Simulation summary

With LDA, we obtain for AgSbSn in Amm2 (remark: doubtful: it includes the strain energy of another functional's geometry) a formation energy per atom of 0.10 eV per atom.
Calculations on orthorhombic In2Ga3BN6 in Pmm2, no. 25 with PBEsol yield a formation energy per atom of -0.25 eV per atom.
Calculations on BiGaSeTe2 in R-3m with r2SCAN (remark: doubtful: it includes the strain energy of another functional's geometry) yield a formation energy per atom of -0.28 eV per atom.
With HSE06, we obtain for WTiO4 in Imm2 a formation energy per atom of -2.30 eV per atom.